Simulation summary

α-lanthanum was studied in r2SCAN+D4, where its spin magnetic moment of La equals 0.00 μB.

Within vdW-DF-cx, cubic Laves phase Ru$_2$La is found to have a spin magnetic moment of La of 0.00 μB and a spin magnetic moment of Ru of 0.00 μB.